First-principles data

Compound, Symmetry, System, Functional, Remark, Result
monoclinic ZrMoSe₂Te₂, "Cm, no. 8", "nanosheet, 1-layer slab", PBE+D3(BJ), -, mean distance to the nearest neighbour 2.657 Å; height between the outermost atoms 4.098 Å; lattice constant a 3.210 Å; lattice constant b 6.321 Å
Al3In3Ga2P6As2, P1, -, DFT-r2SCAN, -, electron effective mass 0.20 m_e
monoclinic Co₂AgPd, "P2/m, no. 10", -, WC, -, density of states within about 0.4 eV of the Fermi level 1.180 states/eV per atom; spin polarisation near the Fermi level -76.41 %; largest spin moment on one atom 1.833 μB
rhombohedral In₂CO, "R3m, no. 160", -, DFT-PBE, -, lattice constant a 3.677 Å; lattice constant c 17.55 Å; density 6.245 g/cm³; mean distance to the nearest neighbour 2.205 Å; shortest distance between two atoms 2.178 Å
Y4P2Se2S, P-42m, -, DFT-PBEsol, doubtful: it includes the strain energy of another functional's geometry, energy of mixing from Y4P2Se3 and Y4P2S3 in the P-43m structure -2.594 meV/atom
(100)-oriented tetragonal HfCoNiSi₂ surface, "I4̄m2, no. 119", t_film = 7.5 Å, PET-OMat-S (machine-learned potential), -, surface energy 2.18 J/m2
δ-CsPbI3, Pnma, "(010) surface, 4.8 Å film", DFT-PBEsol, -, electron affinity 2.89 eV
Al2AsSb, R3m, -, PET-OMat-S+D3(BJ) (machine-learned potential), without LO-TO splitting, highest zone-center phonon 364 cm-1
orthorhombic TiPdSi₂, "Pmn2₁, no. 31", "neutral palladium-on-titanium antisite, 32 atoms/cell", DFT-PBE, -, density of states within about 0.4 eV of the Fermi level 0.425 states/eV per atom
tetragonal WO3, P4/ncc, "(100) surface, 10.5 Å film", DFT-PBEsol, -, ionization potential 8.62 eV
(101̄0)-oriented trigonal In₂GaAl₃N₆ surface, "P31m, no. 157", t_film = 4.9 Å, DFT-PBE, -, electron affinity 4.21 eV
alpha-sodium aluminum dioxide, -, biaxially strained by +1.2% in the ordered crystal's own (0001) plane, HSE06@PBE, -, theoretical widest gap near the Fermi level 6.250 eV; theoretical gap between filled and empty levels 6.250 eV